Calculations on a surface O atom (bonded to 2 Si, and to Hf of the adsorbate; 1.4 Å below the adsorbate-free surface's top heavy atom; one of 2 alike) beside intact adsorbed HfF4 on amorphous SiO₂ with 4.1 Si-CH₃ groups/nm² (coverage 0.69 per nm²) with r2SCAN+rVV10 (remark: one small patch, and a learned potential made the glass) yield an O–Si bond length of 1.64 Å and a bond length between surface O and adsorbate Hf of 2.40 Å.